## cubic Cs2TlMgBr6 (space group Fm-3m)
r²SCAN+rVV10 results
ΔHf: -1.5 eV atom⁻¹

## garnet-type Ca3In2Ge3O12
r²SCANh results
net spin moment: 0.0 μB per atom

## orthorhombic La2Pd3Cu2 (space group Cmcm)
r2SCAN results
K0: 93 GPa

## Fe5Al2Si (space group I4/mmm)
r2SCAN results
calculated VBM–CBM gap: 0.0 eV

## hexagonal GST (space group P-3m1)
r²SCAN+rVV10 results
net spin moment: 0.0 μB per atom

## half-Heusler LiZnAs (space group F-43m), (110) surface
r²SCAN+rVV10 results
surface energy per unit area: 0.7 J/m²

## orthorhombic Ti6RhGa5 (space group Immm)
r2SCAN results
shear elastic modulus: 65 GPa
Young's modulus: 168 GPa

## monoclinic ordered CuGaSe1.5S0.5 (space group C2)
r²SCAN+rVV10 results
κL along a at room temperature (BTE, r2SCAN): 8.27 W m-1 K-1
BTE-calculated b-direction phonon thermal conductivity κph at room temperature in r2SCAN: 7.79 W m-1 K-1
c-axis phonon thermal conductivity κph at room temperature (Boltzmann transport equation, r²SCAN meta-GGA): 7.40 W m-1 K-1
thermal-conductivity-weighted median phonon mean free path at room temperature from r2SCAN BTE calculations: 213.8 nm
isotope-pure κph at room temperature, averaged over directions (BTE, r2SCAN): 7.90 W m-1 K-1
proportion of heat-carrying phonon scattering due to four-phonon interactions in an r2SCAN BTE calculation at room temperature: 13.2 %

## orthorhombic Ba4Cu3Mn2O4S4 (space group Ibam)
r2SCAN results
shear elastic modulus: 47 GPa
Young's modulus: 119 GPa

## hexagonal Th2NiSi3 (space group P-6m2)
r2SCAN results
volume: 20 Å^3/atom

## orthorhombic CsPd2Sb (space group Pmmn)
r²SCAN+rVV10 results
lowest plasma energy ħω_p over all polarisations: 0.64 eV
principal plasma energy ratio ħω_p,mid/ħω_p,max: 0.94
planar-surface αs: 54 %
T_vis (daylight, 10 nm thick film): 57 %
plasmonic quality factor −ε1/ε2 at 633 nm: 0.00
reflectance at 633 nm: 41 %

## orthorhombic Mn5Al(1 0 0) surface (space group Cmmm)
r2SCAN results
surface energy per unit area: 1.7 J/m²